Computed values

Formula	Symmetry	System	Functional	Remark	Result
Mo	Im-3m	Ag migration by the vacancy mechanism, on Mo's site, paired with a vacancy of Mo	PBEsol on r2SCAN geometries	not checked against measurements	migration barrier in all three dimensions 1.25 eV; maximum saddle-point energy of the dopant-moving jumps, with the lowest dopant–vacancy pair as zero 0.54 eV; solute–vacancy binding energy (positive = attractive) 0.50 eV
hcp Co	P63/mmc	B migration by the interstitial mechanism, path: the lowest for long-range travel within one plane	GGA-PBEsol	-	migration barrier 1.01 eV
OsSi	Pm-3m	interstitial Os	GGA-PBEsol	the same calculation in r2SCAN missed its lab check on diffusion in compounds; a lower path may exist	migration barrier 0.72 eV; diffusion activation energy Q, E_f + Em, stoichiometric composition at 300 °C 9.32 eV
Al vacancy on Au-terminated fluorite AuAl2(100)	-	unreconstructed surface, lowest-energy termination	GGA-PBEsol	the same calculation in r2SCAN missed its lab check on pure metals' adatoms; its lowest form is 2 × Al vacancy plus Al adatom; a lower form of the defect may exist; this ideal face wouldn't be stable in equilibrium	migration barrier 0.63 eV; sum of formation and migration energies for diffusion, stoichiometric composition at 300 °C 1.00 eV; migration barrier counted from the lowest metastable state on its path 0.45 eV; saddle-point energy relative to the unreconstructed defect 0.50 eV
monoclinic CuAl	C2/m	Cu–vacancy pair on the Al sublattice, β = 125°	r²SCAN	this method missed its lab check on diffusion in compounds; its lowest form is Cu vacancy plus 2 × Cu on Al's site; a lower path may exist	migration energy along a 1.57 eV; total activation enthalpy of diffusion along [100], ΔHf + ΔHm, at stoichiometry and 300 °C 2.92 eV; migration barrier along the a axis relative to the lowest metastable state on the path 1.40 eV; b-axis migration barrier 1.24 eV; total diffusion barrier along the b axis including defect formation, at stoichiometry and 300 °C 2.59 eV; transition-state energy for migration along the b axis, referenced to the unreconstructed defect 1.07 eV
silicon adatom on the mixed rhodium–silicon termination of MnP-type RhSi(101)	-	outermost atoms shifted to the lowest-energy configuration found without enlarging the as-cut cell	GGA-PBEsol	the same calculation in r2SCAN missed its lab check on pure metals' adatoms	diffusion barrier Em along [010] 0.34 eV; activation energy for diffusion along [010] (formation + migration), stoichiometric crystal at 300 °C 1.35 eV; energy barrier for migration parallel to [010] from the lowest metastable minimum on the path 0.07 eV
bixbyite In₂O₃	Ia3̄	migration of the B interstitial, path: the lowest for long-range travel, charge +3	r²SCAN	not checked against measurements	migration barrier 1.78 eV
hexagonal Al₅W	P6₃22	W–vacancy pair on the Al sublattice	RPBE	the same calculation in r2SCAN missed its lab check on diffusion in compounds; a lower path may exist	migration barrier in the basal plane 1.78 eV; basal-plane diffusion activation energy Q, E_f + Em, stoichiometric composition at 300 °C 4.48 eV; in-plane (basal) migration barrier Em (reference: lowest metastable intermediate on the path) 1.31 eV; c-axis migration barrier 2.12 eV; activation enthalpy for diffusion parallel to c, ΔHf + ΔHm, at stoichiometry and 300 °C 4.83 eV; migration energy along c, referenced to the lowest-energy metastable state on the migration path 1.69 eV
the Pd adatom on Si-terminated MnP-type PdSi(011)	-	ideal cut, lowest-energy termination	r²SCAN	this method missed its lab check on pure metals' adatoms; this ideal face wouldn't be stable in equilibrium	diffusion barrier Em along [100] 0.79 eV; activation energy for diffusion along [100] (formation + migration), stoichiometric crystal at 300 °C 2.02 eV; migration barrier across [100] 0.70 eV; ΔEf + ΔEm for diffusive transport perpendicular to [100], stoichiometric crystal at 300 °C 1.93 eV
alpha-Al2O3	R-3c	Si migration by the vacancy mechanism, path: the lowest for long-range travel within one plane, on Al's site, paired with a vacancy of Al, charge -2	HSE	not checked against measurements	migration barrier 2.35 eV; migration volume (positive if pressure raises the barrier) 4.5 Å^3; biaxial strain sensitivity of the activation energy for migration, (001) plane, tension positive -81 meV/%; lowest (signed) strain coefficient of the migration energy among orientations, under uniaxial tension along [100] -98 meV/%; maximum strain derivative of the migration barrier over orientations, uniaxial stress along [100] (tensile strain positive) 37 meV/%
diffusion of the Al self-interstitial along the (211) twin boundary in θ-CuAl2	-	-	r²SCAN	not checked against measurements; the defect's lowest form includes an antisite, and might come apart; may depend on the cell's width	diffusion barrier along [011̄] 1.19 eV; in-plane diffusion barrier ⊥ [011̄] 1.23 eV; minimum migration barrier over directions, relative to the bulk value 0.30 eV; migration barrier in the easiest direction minus the bulk's, plus the segregation energy -0.44 eV
diffusion of the Si vacancy along the coincidence interface of B20 CoSi(001) with Ru(0001)	-	matched at 5:15 surface cells, rotated by 11.6°, Ru strained by 2.5% and -1.4%	r²SCAN	this method missed its lab check; an idealized interface; the host has moments that may be an artifact; not relaxed in its magnetic state; the interface was relaxed in a higher electronic state	diffusion barrier along [100] 1.52 eV; diffusion barrier along [010] 1.52 eV; minimum migration barrier over directions, relative to the bulk value 0.45 eV; migration barrier in the easiest direction minus the bulk's, plus the segregation energy -0.46 eV
orthorhombic ZrSi	Cmcm	Si monovacancy	RPBE	the same calculation in r2SCAN missed its lab check on diffusion in compounds	migration energy along a 3.62 eV; total activation enthalpy of diffusion along [100], ΔHf + ΔHm, at stoichiometry and 300 °C 5.72 eV; c-axis migration barrier 0.71 eV; activation enthalpy for diffusion parallel to c, ΔHf + ΔHm, at stoichiometry and 300 °C 2.81 eV
diffusion of the interstitial C in bulk L12 Al3Sc	-	-	GGA-PBEsol	not checked against measurements	migration energy 1.91 eV
Si monovacancy on the mixed Si–Zr termination of C49-type ZrSi₂(001)	-	bulk-terminated surface	RPBE	the same calculation in r2SCAN missed its lab check on pure metals' adatoms; this ideal face wouldn't be stable in equilibrium	diffusion barrier Em along [100] 0.88 eV; activation energy for diffusion along [100] (formation + migration), stoichiometric crystal at 300 °C 1.72 eV; energy barrier for migration parallel to [100] from the lowest metastable minimum on the path 0.57 eV
zircon (ZrSiO₄)	-	migration of the As interstitial, path: the lowest for long-range travel along one line, charge -1	GGA-PBEsol	not checked against measurements	migration barrier 0.60 eV
hexagonal GaN	-	In–vacancy pair moving on the Ga sublattice, path: the lowest for long-range travel within one plane, charge -3	r²SCAN	not checked against measurements	migration barrier 2.10 eV
cubic W	Im3̄m	Ti diffusion via vacancies, W-site substitutional–vacancy pair, vacancy also on the W site	RPBE on r2SCAN geometries	not checked against measurements	migration barrier in all three dimensions 1.72 eV; maximum saddle-point energy of the dopant-moving jumps, with the lowest dopant–vacancy pair as zero 1.22 eV; solute–vacancy binding energy (positive = attractive) -0.08 eV
the Si adatom on Ni/Si-terminated L12 Ni3Si(110)	-	ideal cut, lowest-energy termination	RPBE	the same calculation in r2SCAN missed its lab check on pure metals' adatoms; uses lower magnetic states in which it wasn't relaxed	diffusion barrier Em along [001] 0.81 eV; activation energy for diffusion along [001] (formation + migration), stoichiometric crystal at 300 °C 1.77 eV
diffusion of the Co self-interstitial along the Σ3 (112)[1-10] symmetric tilt grain boundary in fluorite CoSi2	-	-	GGA-PBEsol	not checked against measurements; not relaxed in its magnetic state	diffusion barrier along [11̄0] 1.72 eV
orthorhombic TiSi	Pnma	Si–vacancy pair on the Ti sublattice	r²SCAN	this method missed its lab check on diffusion in compounds; its lowest form is 2 × Ti vacancy plus Si interstitial; a lower path may exist; uses lower magnetic states in which it wasn't relaxed	migration energy along a 3.35 eV; total activation enthalpy of diffusion along [100], ΔHf + ΔHm, at stoichiometry and 300 °C 9.05 eV; ETS for migration along [100], with the unreconstructed defect as the energy zero 3.32 eV; b-axis migration barrier 2.48 eV; total diffusion barrier along the b axis including defect formation, at stoichiometry and 300 °C 8.18 eV; Em (∥ b) from the lowest metastable minimum on the path 2.40 eV
monoclinic ZrO₂	P2₁/c	migration of the C interstitial, path: the lowest for long-range travel within one plane, charge -2	DD-r2SCAN	not checked against measurements	migration barrier 2.03 eV; migration volume (positive if pressure raises the barrier) -0.8 Å^3; biaxial strain sensitivity of the activation energy for migration, (001) plane, tension positive -140 meV/%; strain derivative of the migration barrier for uniaxial stress along [100] (tensile strain positive) -49 meV/%
cubic Al₂Y	Fd3̄m	native Al interstitial	GGA-PBEsol	the same calculation in r2SCAN missed its lab check on diffusion in compounds	migration barrier 0.26 eV; diffusion activation energy Q, E_f + Em, stoichiometric composition at 300 °C 3.93 eV
trigonal W₂C	P3̄1m	migration of the Al interstitial	RPBE on r2SCAN geometries	not checked against measurements	migration barrier within the (001) plane 0.98 eV; migration barrier in all three dimensions 2.15 eV; dissolution energy of Al at the rate-limiting saddle point (reference: bulk aluminum) 5.65 eV